First-principles data

crystal & space group & system & functional & remark & result \\
\hline
TaC & Fm-3m & Ag migration by the vacancy mechanism, on Ta's site, paired with a vacancy of Ta & DFT (r2SCAN) & not checked against measurements; activation energies built on it missed their lab check & migration barrier in all three dimensions 4.60 eV; peak energy of the highest impurity–vacancy exchange step, measured from the most strongly bound impurity–vacancy pair 0.67 eV \\
AlN & - & P interstitial migration, path: the lowest for long-range travel, charge -1 & DFT-PBEsol & not checked against measurements & activation energy for migration 1.30 eV; migration volume (positive if pressure raises the barrier) 0.5 Å³; rate of change of the diffusion barrier with equibiaxial tensile strain in the (001) plane -63 meV/%; lower limit over orientations of the slope of hopping barrier versus tensile strain, uniaxial loading along [100] -71 meV/%; (∂E$_m$/∂ε)_max over orientations, uniaxial stress along [100], tension positive 75 meV/% \\
TiN & Fm-3m & Mn interstitial migration & DFT (r2SCAN) & not checked against measurements & migration barrier in all three dimensions 0.74 eV; solution energy at the highest saddle point, relative to bulk Mn 8.00 eV \\
Ru & P6$_3$/mmc & vacancy-mediated migration of Al, Ru-site substitutional–vacancy pair, vacancy also on the Ru site & DFT (r2SCAN) & not checked against measurements & migration barrier in all three dimensions 2.10 eV; peak energy of the highest impurity–vacancy exchange step, measured from the most strongly bound impurity–vacancy pair 0.89 eV; solute–vacancy binding energy (positive = attractive) 0.22 eV \\
diffusion of the Ni self-interstitial along the Σ7 (321)[-111] symmetric tilt grain boundary in CsCl-type NiAl & - & - & DFT-PBEsol & not checked against measurements; may depend on the cell's width & E$_m$ along [1-45] 1.38 eV; minimum migration barrier over directions, relative to the bulk value 0.37 eV; migration barrier in the easiest direction minus the bulk's, plus the segregation energy -2.84 eV \\
diffusion of the W self-interstitial along the (112)[1-10] symmetric tilt grain boundary in C11b WSi2 & - & - & RPBE & not checked against measurements; a path might leave an antisite behind; may depend on the cell's width & E$_m$ along [11-1] 2.59 eV; minimum migration barrier over directions, relative to the bulk value 0.51 eV; migration barrier in the easiest direction minus the bulk's, plus the segregation energy -5.60 eV \\
cubic Y2O3 & Ia-3 & Na migration by the interstitial mechanism, path: the lowest for long-range travel, charge +1 & hybrid DFT (HSE06) & not checked against measurements & activation energy for migration 1.13 eV \\
m-HfO$_2$ & - & vacancy-mediated S diffusion on the O sublattice, path: the lowest for long-range travel within one plane, charge +2 & hybrid DFT (HSE06) & not checked against measurements & activation energy for migration 2.50 eV \\
ZrB$_2$ & P6/mmm & vacancy-mediated migration of Mo, Zr-site substitutional–vacancy pair, vacancy also on the Zr site & PBEsol on r²SCAN geometries & not checked against measurements; activation energies built on it missed their lab check & activation energy for migration within the (001) plane 6.70 eV; E$_m$ (3D), upper bound 8.60 eV; peak energy of the highest impurity–vacancy exchange step, measured from the most strongly bound impurity–vacancy pair 6.70 eV \\
Cu & Fm-3m & Cu vacancy pair & RPBE & the same calculation in r2SCAN missed its lab check on diffusion in compounds, but not in pure metals & activation energy for migration 0.45 eV; activation energy of diffusion, formation plus migration 2.38 eV \\
NiSi & Pnma & Ni_Si-V_Si pair & RPBE & the same calculation in r2SCAN missed its lab check on diffusion in compounds; its lowest form is Ni vacancy plus 2 × Ni on Si's site; a lower path may exist & E$_m$ (∥ a) 1.44 eV; Q$_a$ (E$_f$ + E$_m$), stoichiometric crystal at 300 °C 4.35 eV; migration energy along a, referenced to the lowest-energy metastable state on the migration path 1.29 eV; transition-state energy for migration along the a axis, referenced to the unreconstructed defect 1.36 eV; migration energy E$_m$ (∥ c) 1.49 eV; E$_a$ of diffusion along [001], formation energy included, stoichiometric material at 300 °C 4.39 eV \\
Hf & P6$_3$/mmc & Cu interstitial migration & optB86b-vdW on r²SCAN geometries & not checked against measurements; a lower path may be missing; activation energies built on it missed their lab check & E$_m$ along [001] 0.44 eV; E$_m$ (3D), upper bound 0.44 eV \\
diffusion of the Al self-interstitial along the coincidence interface of CoAl(110) with Si-terminated 3C-SiC(111) & - & surface cell ratio 8:11, misorientation 12.4°, ε1 = 3.1% and ε2 = -3.3% in SiC & RPBE & the same calculation in r2SCAN missed its lab check; an idealized interface; metastable, as the host can rebuild around the defect; the host has moments that may be an artifact; not relaxed in its magnetic state; may depend on the cell's width; the interface was relaxed in a higher electronic state & E$_m$ along [001] 1.55 eV \\
W & - & vacancy-mediated Mg diffusion on the W sublattice, path: the lowest for long-range travel & RPBE & - & activation energy for migration 1.71 eV \\
diffusion of the pair of substitutional S and a vacancy on Rh sites in bulk CsCl-type RhAl & - & - & DFT (r2SCAN) & not checked against measurements & diffusion barrier 3.48 eV \\
HfN & Fm-3m & Mn migration by the vacancy mechanism, on Hf's site, paired with a vacancy of Hf & RPBE on r²SCAN geometries & not checked against measurements; activation energies built on it missed their lab check & migration barrier in all three dimensions 3.15 eV; peak energy of the highest impurity–vacancy exchange step, measured from the most strongly bound impurity–vacancy pair 0.94 eV \\
ordered Hf$_{0.5}$Zr$_{0.5}$O$_2$ & Pc & Pd interstitial migration, an ordered alloy, path: the lowest for long-range travel along one line, charge +2 & DFT-PBEsol & not checked against measurements & activation energy for migration 1.99 eV \\
TiSi$_2$ & Fddd & vacancy-mediated migration of Fe, Ti-site substitutional–vacancy pair, vacancy also on the Ti site, a shortest and c longest axis & optB86b-vdW on r²SCAN geometries & not checked against measurements; an upper bound; a lower path may be missing; activation energies built on it missed their lab check & E$_m$ along [1-10] 3.73 eV; upper bound on the migration barrier within the (001) plane 3.98 eV; E$_m$ (3D), upper bound 4.03 eV; peak energy of the highest impurity–vacancy exchange step, measured from the most strongly bound impurity–vacancy pair 3.57 eV \\
wurtzite ZnO & P63mc & N migration by the vacancy mechanism, path: the lowest for long-range travel within one plane, on O's site, paired with a vacancy of O, charge +1 & DFT (r2SCAN) & not checked against measurements & activation energy for migration 1.52 eV \\
fluorite-type CoSi2 & Fm-3m & B migration by the vacancy mechanism, path: the lowest for long-range travel, on Si's site, paired with a vacancy of Si & DFT-PBEsol & not checked against measurements & activation energy for migration 1.27 eV \\
diffusion of the Ru vacancy along the coincidence interface of RuAl(110) with Ta-terminated WC-type TaN(0001) & - & matched at 6:10 surface cells, rotated by 24.7°, TaN strained by 1.6% and -0.5% & RPBE & the same calculation in r2SCAN missed its lab check; an idealized interface & E$_m$ along [001] 1.88 eV; E$_m$ along [1-10] 1.88 eV; minimum migration barrier over directions, relative to the bulk value -0.08 eV; migration barrier in the easiest direction minus the bulk's, plus the segregation energy -0.31 eV \\
diffusion of the N vacancy along the (10-13) twin boundary in WC-type TaN & - & - & DFT-PBEsol & not checked against measurements & E$_m$ along [1-210] 2.09 eV; E$_m$ along [30-3-2] 4.69 eV; minimum migration barrier over directions, relative to the bulk value -1.80 eV; migration barrier in the easiest direction minus the bulk's, plus the segregation energy -4.29 eV \\
Mo & Im-3m & Cu migration by the vacancy mechanism, path: the lowest for long-range travel, on Mo's site, paired with a vacancy of Mo & RPBE & - & activation energy for migration 1.27 eV \\
Al$_4$Ca & I4/mmm & Ca self-interstitial & RPBE & the same calculation in r2SCAN missed its lab check on diffusion in compounds; a lower path may exist & activation energy for migration within the ab plane 1.05 eV; basal-plane diffusion activation energy Q, E$_f$ + E$_m$, stoichiometric composition at 300 °C 4.73 eV; migration energy E$_m$ (∥ c) 1.08 eV; E$_a$ of diffusion along [001], formation energy included, stoichiometric material at 300 °C 4.77 eV \\
TiAl3 & I4/mmm & Ag migration by the vacancy mechanism, on Al's site, paired with a vacancy of Al & PBEsol on r²SCAN geometries & not checked against measurements; activation energies built on it missed their lab check & activation energy for migration within the (001) plane 1.18 eV; E$_m$ (3D), upper bound 1.82 eV; peak energy of the highest impurity–vacancy exchange step, measured from the most strongly bound impurity–vacancy pair 1.18 eV \\
Ta$_2$AlC & P6$_3$/mmc & Cu interstitial migration & PBEsol on r²SCAN geometries & not checked against measurements & activation energy for migration within the (001) plane 0.88 eV; E$_m$ (3D), upper bound 8.08 eV; solution energy at the highest saddle point, relative to bulk Cu 1.57 eV \\
diffusion of the Sc vacancy along the Σ11 (113)[1-10] symmetric tilt grain boundary in L12 Al3Sc & - & - & DFT (r2SCAN) & not checked against measurements & E$_m$ along [1-10] 2.87 eV; E$_m$ along [33-2] 4.71 eV; minimum migration barrier over directions, relative to the bulk value -1.00 eV; migration barrier in the easiest direction minus the bulk's, plus the segregation energy -1.64 eV \\
RuAl & Pm-3m & vacancy-mediated migration of Fe, Al-site substitutional–vacancy pair, vacancy also on the Al site & RPBE on r²SCAN geometries & not checked against measurements; activation energies built on it missed their lab check & migration barrier in all three dimensions 3.56 eV; peak energy of the highest impurity–vacancy exchange step, measured from the most strongly bound impurity–vacancy pair 3.56 eV \\
ZrN & Fm-3m & vacancy-mediated migration of W, Zr-site substitutional–vacancy pair, vacancy also on the Zr site & DFT (r2SCAN) & not checked against measurements; activation energies built on it missed their lab check & migration barrier in all three dimensions 3.88 eV; peak energy of the highest impurity–vacancy exchange step, measured from the most strongly bound impurity–vacancy pair 3.88 eV \\
Re2Al & I4/mmm & Re vacancy & DFT-PBEsol & the same calculation in r2SCAN missed its lab check on diffusion in compounds; the path's top is no true saddle, so the barrier is a little low & activation energy for migration within the ab plane 2.04 eV; basal-plane diffusion activation energy Q, E$_f$ + E$_m$, stoichiometric composition at 300 °C 4.78 eV; migration energy E$_m$ (∥ c) 3.71 eV; E$_a$ of diffusion along [001], formation energy included, stoichiometric material at 300 °C 6.45 eV \\
atomic Al adsorbed on an L1_2 Al$_3$Li(110) slab ending in a mixed Al–Li layer & - & most stable of the surface-atom displacements tried in the original surface cell & DFT-PBEsol & the same calculation in r2SCAN missed its lab check on pure metals' adatoms; its lowest form is Al on Li's site plus Li adatom; this form of the face wouldn't be stable in equilibrium & migration barrier parallel to [001] 0.24 eV; sum of formation and migration energies for diffusion along [001], stoichiometric composition at 300 °C 0.63 eV; migration energy barrier E$_m$ along [001] with respect to the path's lowest metastable configuration 0.07 eV; E$_{TS}$ − E(unreconstructed defect) for migration along [001] 0.04 eV; migration barrier across [001] 0.50 eV; E$_a$ of diffusion ⊥ [001], formation energy included, stoichiometric crystal at 300 °C 0.89 eV \\
the Si adatom on Si-terminated C49 ZrSi2(021) & - & top atoms shifted to the lowest form found in the cut's own cell & RPBE & the same calculation in r2SCAN missed its lab check on pure metals' adatoms; uses lower magnetic states in which it wasn't relaxed & migration barrier parallel to [100] 0.35 eV; sum of formation and migration energies for diffusion along [100], stoichiometric composition at 300 °C 0.56 eV; migration energy barrier E$_m$ along [100] with respect to the path's lowest metastable configuration 0.26 eV \\